First-principles data

Pd3AuBi2Sb6 in R-3 by PET-OMat-S (machine-learned potential) => shear modulus (Hill average) 20.99 GPa, Young's modulus (Hill average) 57.66 GPa, elastic constant C11 101.2 GPa, elastic constant C12 59.31 GPa, elastic constant C13 65.97 GPa, elastic constant C33 101.5 GPa
InSeS in Cm by rVV10 => shear modulus (Hill average) 15.25 GPa, Young's modulus (Hill average) 40.05 GPa, energy of mixing from InSe2 and InS2 in the C2/m structure 14.21 meV/atom, Poisson's ratio (Hill average) 0.313
monoclinic Sn7GeSi6C2 in No. 6 by SevenNet-l3i5 (machine-learned potential) => shear modulus (Hill average) 23.16 GPa, Young's modulus (Hill average) 61.02 GPa, highest zone-centre vibration of the computed cell 747.8 cm⁻¹, energy of mixing from Ge4Si3C and Sn4Si3C in the R3m structure 3.833 meV/atom, Poisson's ratio (Hill average) 0.317, longitudinal speed of sound in a polycrystal 4.293 km/s
trigonal Ga2AlNP2 in No. 156 by PET-OMAD-S (machine-learned potential) => shear modulus (Hill average) 46.12 GPa, Young's modulus (Hill average) 119.2 GPa, elastic constant C11 149.6 GPa, elastic constant C12 67.50 GPa, elastic constant C13 55.64 GPa, elastic constant C33 212.1 GPa
LaFePtB2 in F222 by SevenNet-l3i5 (machine-learned potential) => shear modulus (Hill average) 50.18 GPa, Young's modulus (Hill average) 131.3 GPa, Poisson's ratio (Hill average) 0.308, longitudinal speed of sound in a polycrystal 4.513 km/s, transverse speed of sound in a polycrystal 2.375 km/s, elastic Debye temperature 318.1 K
rhombohedral Sc3Fe8Ga in No. 160 by PET-OMat-S (machine-learned potential) => shear modulus (Hill average) 64.29 GPa, Young's modulus (Hill average) 152.7 GPa, elastic constant C11 170.1 GPa, elastic constant C12 38.44 GPa, elastic constant C13 33.31 GPa, elastic constant C33 181.7 GPa
monoclinic Nb4Pd3PtGe4 in No. 6 by PET-OMat-S (machine-learned potential) => shear modulus (Hill average) 67.82 GPa, Young's modulus (Hill average) 180.9 GPa, highest zone-centre vibration of the computed cell 260.1 cm⁻¹, energy of mixing from NbPtGe and NbPdGe in the Pnma structure -1.761 meV/atom, Poisson's ratio (Hill average) 0.334, longitudinal speed of sound in a polycrystal 5.197 km/s
Na2Cd2AsP in P-4m2 by r²SCAN => shear modulus (Hill average) 28.34 GPa, Young's modulus (Hill average) 71.09 GPa, energy of mixing from NaCdAs and NaCdP in the F-43m structure 2.833 meV/atom, Poisson's ratio (Hill average) 0.254, longitudinal speed of sound in a polycrystal 4.307 km/s, transverse speed of sound in a polycrystal 2.472 km/s
IrFe4Ru4 in I4/mmm by PET-OMat-S (machine-learned potential) => shear modulus (Hill average) 164.6 GPa, Young's modulus (Hill average) 404.9 GPa, elastic constant C11 493.3 GPa, elastic constant C12 54.66 GPa, elastic constant C13 184.7 GPa, elastic constant C33 417.2 GPa
BaMnRhP2 in I-4m2 by MACE-MPA-0 (machine-learned potential) => shear modulus (Hill average) 36.84 GPa, Young's modulus (Hill average) 92.46 GPa, elastic constant C11 141.9 GPa, elastic constant C12 34.73 GPa, elastic constant C13 44.25 GPa, elastic constant C33 67.26 GPa
LaPd2Zn2 in Fmmm by MACE-MPA-0 (machine-learned potential) => shear modulus (Hill average) 18.52 GPa, Young's modulus (Hill average) 51.43 GPa, elastic constant C11 96.57 GPa, elastic constant C12 53.11 GPa, elastic constant C13 74.36 GPa, elastic constant C33 111.7 GPa
orthorhombic MnCo3Ga2 in No. 65 by r²SCAN (remark: doubtful) => shear modulus (Hill average) 89.14 GPa, Young's modulus (Hill average) 227.2 GPa, Poisson's ratio (Hill average) 0.274, longitudinal speed of sound in a polycrystal 5.711 km/s, transverse speed of sound in a polycrystal 3.185 km/s, elastic Debye temperature 465.2 K
orthorhombic CuInS2 in No. 62 by GGA-PBEsol => shear modulus (Hill average) 28.88 GPa, Young's modulus (Hill average) 77.20 GPa, Poisson's ratio (Hill average) 0.336, longitudinal speed of sound in a polycrystal 4.722 km/s, transverse speed of sound in a polycrystal 2.345 km/s
monoclinic CsK5H4F2 in No. 12 by GGA-PBEsol => shear modulus (Hill average) 12.09 GPa, Young's modulus (Hill average) 29.74 GPa, highest zone-centre vibration of the computed cell 775.1 cm⁻¹, energy of mixing from K3H2F and Cs3H2F in the Immm structure 14.30 meV/atom, Poisson's ratio (Hill average) 0.230, longitudinal speed of sound in a polycrystal 3.841 km/s
tetragonal Sc5RhAg4 in No. 123 by GGA-PBEsol => shear modulus (Hill average) 32.38 GPa, Young's modulus (Hill average) 87.82 GPa, elastic constant C11 124.9 GPa, elastic constant C12 93.49 GPa, elastic constant C13 86.54 GPa, elastic constant C33 131.0 GPa
rhombohedral SrCaNCl in No. 160 by PET-OMAD-S (machine-learned potential) => shear modulus (Hill average) 35.17 GPa, Young's modulus (Hill average) 87.03 GPa, elastic constant C11 108.2 GPa, elastic constant C12 31.51 GPa, elastic constant C13 30.47 GPa, elastic constant C33 96.51 GPa
monoclinic GaSc2Al2N5 in No. 12 by PET-MAD-S 1.6+D3(BJ) (machine-learned potential) => shear modulus (Hill average) 173.2 GPa, Young's modulus (Hill average) 416.4 GPa, highest zone-centre vibration of the computed cell 769.1 cm⁻¹, Poisson's ratio (Hill average) 0.202, longitudinal speed of sound in a polycrystal 9.722 km/s, transverse speed of sound in a polycrystal 5.941 km/s
monoclinic PdCoNiAuIn6 in No. 6 by PET-OMat-S (machine-learned potential) => shear modulus (Hill average) 33.65 GPa, Young's modulus (Hill average) 89.01 GPa, highest zone-centre vibration of the computed cell 190.2 cm⁻¹, Poisson's ratio (Hill average) 0.323, longitudinal speed of sound in a polycrystal 3.732 km/s, transverse speed of sound in a polycrystal 1.909 km/s
hexagonal SrCaPt6Ga4 in No. 191 by SevenNet-0 (machine-learned potential) => shear modulus (Hill average) 33.54 GPa, Young's modulus (Hill average) 93.11 GPa, elastic constant C11 169.8 GPa, elastic constant C12 109.3 GPa, elastic constant C13 121.4 GPa, elastic constant C33 222.1 GPa
cubic RaPo in No. 225 by PET-MAD-S 1.6 (machine-learned potential) => shear modulus (Hill average) 18.72 GPa, Young's modulus (Hill average) 45.46 GPa, elastic constant C11 67.84 GPa, elastic constant C12 5.79 GPa, elastic constant C44 13.19 GPa, Poisson's ratio (Hill average) 0.214
orthorhombic PbTi2O5 in No. 59 by SevenNet-l3i5 (machine-learned potential) => shear modulus (Hill average) 31.65 GPa, Young's modulus (Hill average) 80.12 GPa, Poisson's ratio (Hill average) 0.266, longitudinal speed of sound in a polycrystal 4.285 km/s, transverse speed of sound in a polycrystal 2.420 km/s, elastic Debye temperature 327.1 K
V2MoRu3 in P4/mmm by MACE-MPA-0 (machine-learned potential) => shear modulus (Hill average) 89.75 GPa, Young's modulus (Hill average) 238.3 GPa, elastic constant C11 341.4 GPa, elastic constant C12 171.7 GPa, elastic constant C13 181.1 GPa, elastic constant C33 327.4 GPa
hexagonal Ag3Sb in No. 194 by MACE-MPA-0 (machine-learned potential) => shear modulus (Hill average) 17.51 GPa, Young's modulus (Hill average) 48.61 GPa, elastic constant C11 94.26 GPa, elastic constant C12 63.30 GPa, elastic constant C13 60.15 GPa, elastic constant C33 97.30 GPa
hexagonal ZrWN2 in No. 174 by PET-MAD-S 1.6 (machine-learned potential) => shear modulus (Hill average) 150.2 GPa, Young's modulus (Hill average) 382.9 GPa, elastic constant C11 448.1 GPa, elastic constant C12 203.6 GPa, elastic constant C13 172.4 GPa, elastic constant C33 557.5 GPa